{"formula": "NH3 adsorbed on GaAs(110), with one OH on each top Ga and one H on each top As", "case": "coverage 0.74 per nm², intact", "xc": "r²SCAN+rVV10", "remark": "the surface is metastable, as it has a lower form; at best metastable, as a reacted form is lower in r2SCAN+rVV10; a bond of the surface opens", "closest bonding distance of adsorbate N to surface Ga [Å]": 2.06, "shortest hydrogen bond donated by the adsorbate's N-H group, H···O distance [Å]": 1.76, "largest Δr(N–H) upon adsorption [Å]": 0.031}